Within r2SCAN, Rh4FeSi2 (0001) [R-3m] (Rh-terminated, with Si beneath) is found to have a mean of the two principal surface stresses (tension positive) of 0.5 N/m.
Within r2SCAN, wurtzstannite CZGeS (120) (CuS-terminated, with ZnS and CuS beneath) is found to have a mean of the two principal surface stresses (tension positive) of -0.1 N/m.
Within r2SCAN, the (0001) surface of Sc6VO12 [R-3] (ending in 3 O over 3 O and 3 Sc) is found to have a mean of the two principal surface stresses (tension positive) of 2.8 N/m.
Ag2Mg3Y2 (010) [C2/m] (Ag2Mg3Y2-terminated, with Ag2Mg3Y2 beneath) was studied in r2SCAN, where its mean of the two principal surface stresses (tension positive) equals 0.1 N/m.
Within r2SCAN, Cr3Si-type AlMo3 (110) (terminated by half a layer of Al, with Mo beneath) is found to have a mean of the two principal surface stresses (tension positive) of 3.4 N/m.
Within r2SCAN, Sr2O2F2 (001) [C2/m] (F-terminated, with Sr beneath) is found to have a mean of the two principal surface stresses (tension positive) of 1.3 N/m.
The (001) surface of Mo9Se11 [Cmcm] (ending in 3 Se over 3 Mo) was studied in r2SCAN, where its mean of the two principal surface stresses (tension positive) equals 0.3 N/m.
The (100) face of Pt (platinum) [Fm-3m] (Pt-terminated, with Pt beneath) was studied in r2SCAN, where its mean of the two principal surface stresses (tension positive) equals 3.4 N/m.
Ga2Ce (10-10) [P6/mmm] (Ga-terminated, with Ce beneath) was studied in r2SCAN, where its mean of the two principal surface stresses (tension positive) equals 1.6 N/m.
Sn2Zn2ScY (10-14) [P63/mmc] (Zn-terminated, with Sn beneath) was studied in r2SCAN, where its mean of the two principal surface stresses (tension positive) equals 1.4 N/m.
Within r2SCAN, AuCa3 (001) [Pnma] (Au-terminated, with Ca beneath) is found to have a mean of the two principal surface stresses (tension positive) of -0.6 N/m.
The (100) face of FeGa3 (iron trigallide) [P42/mnm] (terminated by half a layer of Ga, with FeGa2 beneath) was studied in r2SCAN, where its mean of the two principal surface stresses (tension positive) equals 1.3 N/m.
GaPtV6 (110) [Pm-3] (terminated by half a layer of V, with 2 V and PtGa beneath) was studied in r2SCAN, where its mean of the two principal surface stresses (tension positive) equals 0.4 N/m.
Pt2ErSi2 (112) [P4/nmm] (PtSi-terminated, with Er2Pt2Si2 beneath) was studied in r2SCAN, where its mean of the two principal surface stresses (tension positive) equals 2.3 N/m.
TlCs (010) [Fddd] (TlCs-terminated, with Cs4Tl4 beneath) was studied in r2SCAN, where its mean of the two principal surface stresses (tension positive) equals 0.0 N/m.
PdTiGe (210) [Pnma] (Ge-terminated, with Ti beneath) was studied in r2SCAN, where its mean of the two principal surface stresses (tension positive) equals 1.9 N/m.